Mg₃Cu₂Sn₃ in Imm2 by DFT (r2SCAN) → formation energy -0.11 eV per atom
perovskite NaSbO3 in Pnma by DFT (r2SCAN) → formation energy -1.74 eV per atom
PtS₂Cl₆ in P1̄ by r2SCAN+D4 → formation energy -0.44 eV per atom
wolframite-type MgMoO₄ by r2SCAN+rVV10 → formation energy -2.53 eV per atom; vs experiment: MgMoO4 (C2/m): formation enthalpy = -335.5 kcal/mol (298 K)
Ca₂Y₇As₆ in P3̄m1 by DFT (r2SCAN) → formation energy -1.42 eV per atom
Ba₃GeTeS₄ in R3m by DFT (r2SCAN) → formation energy -1.72 eV per atom
ThOs₂Ge₂ in I4/mmm by DFT (r2SCAN) → formation energy -0.49 eV per atom
BaHf2S4 in P2/m by DFT (r2SCAN) → formation energy -1.93 eV per atom